{"formula": "YPt2Ge2", "sg": "P4/nmm", "xc": "N12", "remark": "doubtful: it includes the strain energy of another functional's geometry", "ΔEf [eV per atom]": -0.89}
{"formula": "In2GaAlSe6", "sg": "C2/c", "xc": "DFT-r2SCAN", "ΔEf [eV per atom]": -0.73}
{"formula": "Sr3Ca3As4P2", "sg": "P-62m", "xc": "MACE-MPA-0 (machine-learned potential)", "ΔEf [eV per atom]": -1.08}
{"formula": "Na3Ba3As2Bi", "sg": "P-62m, no. 189", "xc": "PET-OMat-S (machine-learned potential)", "ΔEf [eV per atom]": -0.81}
{"formula": "Ru2YGe2", "sg": "I4/mmm, no. 139", "xc": "BEEF-vdW", "remark": "doubtful: it includes the strain energy of another functional's geometry", "ΔEf [eV per atom]": -0.61}
{"formula": "Ag4Al", "sg": "I4/m", "xc": "DFT-HSE06", "remark": "doubtful: it includes the strain energy of another functional's geometry", "ΔEf [eV per atom]": -0.04}
{"formula": "ordered In0.6Al0.3Ga0.1P", "sg": "C2, no. 5", "xc": "DFT-HSE06", "ΔEf [eV per atom]": -0.45}
{"formula": "Pt12WMo2", "sg": "I4/m, no. 87", "xc": "PET-MAD-S 1.6 (machine-learned potential)", "ΔEf [eV per atom]": -0.28}
{"formula": "RuPN", "sg": "Pmn21, no. 31", "xc": "OFR2", "ΔEf [eV per atom]": -0.32}
{"formula": "In6N3PAs2", "sg": "P31m, no. 157", "xc": "DFT-HSE06", "remark": "doubtful: it includes the strain energy of another functional's geometry", "ΔEf [eV per atom]": 0.09}
{"formula": "SnKFBr2", "sg": "P21/m, no. 11", "xc": "DFT (LDA)", "remark": "doubtful: it includes the strain energy of another functional's geometry", "ΔEf [eV per atom]": -1.87}
{"formula": "Pt3Pd5Te12", "sg": "Pm, no. 6", "xc": "DFT-r2SCAN", "remark": "doubtful: it includes the strain energy of another functional's geometry", "ΔEf [eV per atom]": -0.35}
{"formula": "ordered Rb0.5Li0.5HBrCl", "sg": "C2, no. 5", "xc": "DFT-HSE06", "ΔEf [eV per atom]": -1.17}
{"formula": "AlCo3Ti2", "sg": "Cmmm, no. 65", "xc": "r2SCAN+rVV10", "remark": "doubtful: it includes the strain energy of another functional's geometry", "ΔEf [eV per atom]": -0.51}
{"formula": "AlCoTi", "sg": "I4mm, no. 107", "xc": "DFT-r2SCAN", "ΔEf [eV per atom]": -0.39}
{"formula": "SnNaF2Cl", "sg": "P21/m, no. 11", "xc": "vdW-DF3-opt2", "remark": "doubtful: it includes the strain energy of another functional's geometry", "ΔEf [eV per atom]": -2.23}